[DFT-r2SCAN] Sc4HfZrIn2 [I4/mmm]: calculated band gap = 0.00 eV
[DFT (LDA)] MgCN2 [R-3m]: volume = 10.4 Å³ per atom
[PET-MAD-S 1.6 (machine-learned potential)] ZnCd3Te3S [Cm]: bulk modulus = 44 GPa
[DFT-HSE06] InGa2Al2As5 [Imm2], lattice parameters set to InGa2Al2P5 values: calculated band gap = 1.73 eV
[DFT-PBEsol] SnSi4 [R-3m] (remark: without LO-TO splitting): highest zone-center phonon frequency = 483 cm⁻¹
[DFT-r2SCAN] rhombohedral Ni3C, under biaxial strain of +2.4% in the (0001) plane: volume = 9.8 Å³ per atom
[DFT-HSE06] FeSi-type RuSi [P2_13], -3% strain applied along the [001] axis: volume = 12.7 Å³ per atom
[DFT-HSE06] Sr2AgAs [Fm-3m] (remark: doubtful: the gap is so narrow that the bands may be inverted): hole mass (harmonic mean over directions) = 0.103 m_e